When wz-Ga$_{0.75}$Sc$_{0.25}$N with a cation-site Al concentration of 33.3% (stress-free, one quasi-random Ga20Al16Sc12N48 cell, uniform polarization reversal through the layered hexagonal structure) is calculated with r2SCAN, the spontaneous polarization (half the charge switched along c) is 119.9 μC/cm².
When w-Al$_{0.75}$Sc$_{0.25}$N:(Zn,O) with Zn substituting 8.33% of cations and O substituting 8.33% of anions (stress-free, one quasi-random Al32Sc12Zn4N44O4 cell, uniform polarization reversal through the layered hexagonal structure) is calculated with r2SCAN, the spontaneous polarization (half the charge switched along c) is 113.6 μC/cm².
We ran LDA on w-GaN:(Zn,O) with Zn substituting 8.33% of cations and O substituting 8.33% of anions (stress-free, one quasi-random Ga44Zn4N44O4 cell, uniform polarization reversal through the layered hexagonal structure) and found that its spontaneous polarization (half the charge switched along c) is 132.2 μC/cm².
When wz-AlN with a cation-site Sc concentration of 16.7% ((0001) film at +2% biaxial strain, one quasi-random Al40Sc8N48 cell, uniform polarization reversal through the layered hexagonal structure) is calculated with LDA, the spontaneous polarization (half the charge switched along c) is 111.0 μC/cm².
We ran PBEsol on wz-GaN with a cation-site Y concentration of 8.33% ((0001) film at -3% biaxial strain, one quasi-random Ga44Y4N48 cell, uniform polarization reversal through the layered hexagonal structure) and found that its spontaneous polarization (half the charge switched along c) is 140.6 μC/cm².
When layer-ordered wurtzite ZnO with Mg on 25% of cation sites, filling one basal plane after the next adjacent one (stress-free, Zn36Mg12O48 cell, uniform polarization reversal through the layered hexagonal structure) is calculated with r2SCAN, the spontaneous polarization (half the charge switched along c) is 82.3 μC/cm².
We ran r2SCAN+rVV10 on wz-Al$_{0.75}$Sc$_{0.25}$N with a cation-site B concentration of 8.33% ((0001) film at -1% biaxial strain, one quasi-random Al32Sc12B4N48 cell, uniform polarization reversal through the layered hexagonal structure) and found that its spontaneous polarization (half the charge switched along c) is 124.5 μC/cm², its mean travel of the anions relative to the cations is 1.135 Å and its effective charge of an anion over its travel is -2.99 e.
When wurtzite GaN with Sc on 8.33% of the cation sites ((0001) film at +2% biaxial strain, one quasi-random Ga44Sc4N48 cell, uniform polarization reversal through the layered hexagonal structure) is calculated with r2SCAN, the spontaneous polarization (half the charge switched along c) is 122.1 μC/cm².
We ran r2SCAN on wz-AlN with a cation-site Sc concentration of 25% ((0001) film at +3% biaxial strain, one quasi-random Al36Sc12N48 cell, uniform polarization reversal through the layered hexagonal structure) and found that its spontaneous polarization (half the charge switched along c) is 97.8 μC/cm².
When polar Pca2₁ orthorhombic HfO$_2$ ((001) film at +3% biaxial strain, uniform polarization reversal through the tetragonal structure) is calculated with PBEsol (remark: not checked against measurements; the tetragonal structure is no minimum here, so the path may pass by others), the spontaneous polarization (half the charge switched along c) is 42.1 μC/cm².
We ran LDA on wurtzite GaN with Y on 33.3% of the cation sites ((0001) film at +1% biaxial strain, one quasi-random Ga32Y16N48 cell, uniform polarization reversal through the layered hexagonal structure) and found that its spontaneous polarization (half the charge switched along c) is 102.1 μC/cm².
We ran r2SCAN on w-Al$_{0.75}$Sc$_{0.25}$N:(Zn,O) with Zn substituting 4.17% of cations and O substituting 4.17% of anions (stress-free, one quasi-random Al34Sc12Zn2N46O2 cell, uniform polarization reversal through the layered hexagonal structure) and found that its spontaneous polarization (half the charge switched along c) is 116.5 μC/cm².